gaseous [TaF5]2, name: tantalum pentafluoride dimer by binary-encounter-Bethe (BEB) theory on G0W0 levels//ωB97X-D3(BJ) (remark: not checked against measurements) → total electron-impact ionization cross section at 20 eV 1.97 Å², total electron-impact ionization cross section at 30 eV 7.54 Å², total electron-impact ionization cross section at 50 eV 13.7 Å², total electron-impact ionization cross section at 70 eV 16.6 Å², total electron-impact ionization cross section at 100 eV 18.1 Å², total electron-impact ionization cross section at 200 eV 17.0 Å²